## GaAl₅P₆ (C222), neutral Al on the P site (next to 3 Al and 1 Ga), 24-atom simulation cell
HSE results
remark: doubtful
computed largest eigenvalue gap in the neighborhood of the Fermi level: 0.474 eV
total spin magnetic moment of the cell: 0.000 μ_B

## TiTaRu₄Al₂ (112̄0) surface (R3̄m), 4.3 Å slab
GGA-PBEsol results
surface energy σ: 2.72 J m⁻²